Calculated properties

gaseous Si(OSiH3)3(NHC6H5) / ωB97X-D3(BJ) / μ 1.38 D
gaseous GeCl3(OSiMe3) / PBE0-D3(BJ) / molecular dipole moment 2.20 D / orbital energy of the HOMO -8.50 eV / computed E_gap (HOMO-LUMO) 6.69 eV / zero-point energy (ZPE) 315.1 kJ mol⁻¹ / S° at T = 298 K 516 J/(mol K) / harmonic ν̃ of the most intense IR band 968 cm-1
gaseous Ir(hfac), name: (hexafluoroacetylacetonato)iridium / ωB97M-V without VV10//ωB97X-D3(BJ) / dipole moment μ 1.39 D
gaseous RuH(SiHCl2)(cymene), cymene: p-cymene / ωB97X-D3(BJ) / μ 4.60 D
gaseous ZrCp2(OiPr)2 / PBE0-D3(BJ) / molecular dipole moment 0.47 D / orbital energy of the HOMO -6.33 eV / computed E_gap (HOMO-LUMO) 6.06 eV / zero-point energy (ZPE) 957.0 kJ mol⁻¹ / S° at T = 298 K 629 J/(mol K) / harmonic ν̃ of the most intense IR band 812 cm-1
gaseous V(SH)3, name: tris(sulfanyl)vanadium / ωB97M-V without VV10//ωB97X-D3(BJ) / dipole moment μ 1.38 D
an isolated pair of neutral Cl and V atoms, lowest electronic state found, positive if the V end is positive / scalar-relativistic r2SCAN / electric dipole moment at an internuclear distance of 0.5 Å 2.91 D / electric dipole moment at an internuclear distance of 0.6 Å 0.14 D / electric dipole moment at an internuclear distance of 0.7 Å 0.85 D / electric dipole moment at an internuclear distance of 0.8 Å 1.81 D / electric dipole moment at an internuclear distance of 0.9 Å 2.17 D / electric dipole moment at an internuclear distance of 1 Å 1.69 D
gaseous SnMe3(dmae), dmae: 2-dimethylaminoethoxo / PBE0-D3(BJ) / molecular dipole moment 2.39 D / orbital energy of the HOMO -6.43 eV / computed E_gap (HOMO-LUMO) 6.06 eV / zero-point energy (ZPE) 662.6 kJ mol⁻¹ / S° at T = 298 K 529 J/(mol K) / harmonic ν̃ of the most intense IR band 2956 cm-1
gaseous Cu(acac)(PH3), acac: acetylacetonato / PBE0-D3(BJ) / molecular dipole moment 1.87 D / orbital energy of the HOMO -5.92 eV / computed E_gap (HOMO-LUMO) 5.24 eV / zero-point energy (ZPE) 366.5 kJ mol⁻¹ / S° at T = 298 K 476 J/(mol K) / harmonic ν̃ of the most intense IR band 1654 cm-1
gaseous Hf(Si(OSiH3)3)Cp2Cl / ωB97X-D3(BJ) / μ 4.59 D
gaseous Y(acnac)3, acnac: 4-methylamino-3-penten-2-onato / PBE0-D3(BJ) / molecular dipole moment 2.13 D / orbital energy of the HOMO -5.68 eV / computed E_gap (HOMO-LUMO) 4.81 eV / zero-point energy (ZPE) 1204.0 kJ mol⁻¹ / S° at T = 298 K 818 J/(mol K) / harmonic ν̃ of the most intense IR band 1574 cm-1
gaseous GaH(OH), name: hydrido(hydroxo)gallium / ωB97M-V without VV10//ωB97X-D3(BJ) / dipole moment μ 1.66 D